Simulation summary

According to MS-PBEl, SnGeSb2Te5 [R3m] (remark: doubtful: it includes the strain energy of another functional's geometry) has a formation energy from the elements of -0.11 eV/atom.

At the GW (G0W0 from PBE) level, cubic PtSi [Pm-3m, #221] shows a density of states within about 0.2 eV of the Fermi energy of 0.319 states/eV per atom and a mean Fermi velocity ⟨v_F⟩ of 10.20 10⁵ m/s.

According to DFT-r2SCAN, tetragonal CaLa2Zn [P4/mmm, #123] has a cell length a of 3.867 angstrom, a cell parameter along the c axis of 9.093 angstrom, a density of 4.681 g/cm³, an average nearest-neighbor distance ⟨d_NN⟩ of 3.366 angstrom, a shortest bond length from Zn to its first coordination sphere of 3.199 angstrom and a longest Zn–X distance (X = first-shell neighbor) of 3.199 angstrom.

According to HSEsol, tetragonal B2CTe [I-42d, #122] has a computed minimum vertical band gap of 0.920 eV.

According to DFT-r2SCAN, monoclinic Lu4Se5S [Pm, #6] has a computed electronic band gap of 1.89 eV.

At the DFT-HSE06 level, Ru7Al2 [P-3m1] shows a density of states within about 0.2 eV of the Fermi energy of 0.384 states/eV per atom, a spin polarisation of the electronic states near the Fermi level of 7.52 % and a maximum site-projected spin moment of 2.120 μB.

At the DFT-PBEsol level, rhombohedral TlPbI3 [R-3, #148] shows a hole effective mass (harmonic mean over directions) of 0.478 m_0, an isotropic shear modulus μ (Hill approximation) of 2.51 GPa, a VRH Young's modulus of 7.14 GPa, a second-order elastic constant C11 of 18.42 GPa and a second-order elastic constant C12 of 14.90 GPa.

At the DFT-PBEsol level, KAgAu2Se2 [C2/m] shows a static dielectric constant of 12.0.